First-principles data

r2SCAN+rVV10 gives MoW<sub>3</sub>O<sub>12</sub> (molybdenum tungsten oxide) (Cm) a mixing energy relative to MoO<sub>3</sub> and WO<sub>3</sub> in the P21/m structure of 1.880 meV per atom.